DFT results

Calculations on a (101̄1)-oriented BaBeO₂ surface (R3̄c) with r2SCAN yield an E_surf of 0.67 J/m².
With r2SCAN+rVV10, we obtain for a (101̄1)-oriented YZnAsS surface (R3m) (remark: may be polar) an E_surf of 0.95 J/m².
Calculations on the (101) face of zirconium sesquioxide (Zr₂O₃) (P4̄m2) with r2SCAN yield an E_surf of 1.66 J/m².
Calculations on the (110) surface of Ca4V2O9 (P-1) with r2SCAN+U yield an E_surf of 0.56 J/m².
Calculations on a (111)-oriented LiSiB surface (F4̄3m) with r2SCAN (remark: may be polar) yield an E_surf of 1.88 J/m².
With r2SCAN, we obtain for the (10-11) surface of NaRhS2 (P-3m1) an E_surf of 0.81 J/m².
With r2SCAN, we obtain for a (112̄0)-oriented AgCuGa₂O₄ surface (P6̄m2) an E_surf of 1.14 J/m².
With r2SCAN, we obtain for a (010)-oriented Ba₂Ca₃O(O₂)₄ surface (C2) an E_surf of 0.67 J/m².
Calculations on a (100)-oriented Ni₃Cr₄O₉ surface (C2/c) with r2SCAN yield an E_surf of 1.70 J/m².
With r2SCAN, we obtain for a (110)-oriented RbGaSe₂ surface (I4/mcm) (remark: may be polar) an E_surf of 0.95 J/m².
With r2SCAN, we obtain for a (100)-oriented LiAgZn₄Al₂O₈ surface (Pc) an E_surf of 1.06 J/m².
With r2SCAN, we obtain for the (001) surface of CoScCrO4 (Imma) (remark: may be polar) an E_surf of 1.38 J/m².
With r2SCAN, we obtain for a (112̄2)-oriented YAl₄N₅ surface (P6₃mc) (remark: may be polar) an E_surf of 1.67 J/m².
With r2SCAN, we obtain for a (203̄)-oriented Na₂Sr₄(O₂)₅ surface (C2/m) an E_surf of 0.33 J/m².
Calculations on the (310) surface of In18WN20 (P21/m) with r2SCAN yield an E_surf of 1.39 J/m².
Calculations on the (100) surface of Mg2Au3TaO6 (C2/m) with r2SCAN yield an E_surf of 0.91 J/m².